- Si, Ga-Fe pair (Ga_{Si}–Feᵢ), charge 0, spin 3/2, about C3v symmetry, nucleus: Si with 4 Si at 2.35 to 2.36 Å, 4.58 Å from the atom with the most spin, mean of 3 alike: HSE06 (remark: the isotropic part lacks core polarization) principal ²⁹Si hyperfine value (smallest in size) -2.45 MHz, principal ²⁹Si hyperfine value (middle in size) -2.56 MHz, principal ²⁹Si hyperfine value (largest in size) -3.60 MHz
- 4H-SiC, substitutional Fe on the Si site, 4H polytype, charge -1, spin 5/2, on the hexagonal site of Si, about C3v symmetry, nucleus: Si with 4 C at 1.85 to 1.90 Å, 3.08 Å from the atom with the most spin, mean of 3 alike: HSE06 (remark: the isotropic part lacks core polarization) principal ²⁹Si hyperfine value (smallest in size) -2.02 MHz, principal ²⁹Si hyperfine value (middle in size) -2.51 MHz, principal ²⁹Si hyperfine value (largest in size) -4.14 MHz
- beta-Si₃N₄, substitutional Sb on the N site, charge +1, spin 1/2, on the N site with 3 Si at a mean 1.74 Å, about Cs symmetry, nucleus: Si with 3 N at 1.72 to 1.77 Å and 1 Sb at 2.41 Å, 2.41 Å from the atom with the most spin, mean of 2 alike: HSE06 (remark: this charge is never the stable one; the isotropic part lacks core polarization) principal ²⁹Si hyperfine value (smallest in size) 4.81 MHz, principal ²⁹Si hyperfine value (middle in size) 9.47 MHz, principal ²⁹Si hyperfine value (largest in size) 10.6 MHz
- low quartz (SiO₂), Si interstitial, charge +3, spin 1/2, about C1 symmetry, nucleus: Si with 3 O at 1.58 to 1.78 Å and 1 Si at 2.61 Å, part of the defect and with the most spin: HSE06 (remark: this charge is never the stable one; the isotropic part lacks core polarization) principal ²⁹Si hyperfine value (smallest in size) -1841 MHz, principal ²⁹Si hyperfine value (middle in size) -1847 MHz, principal ²⁹Si hyperfine value (largest in size) -2009 MHz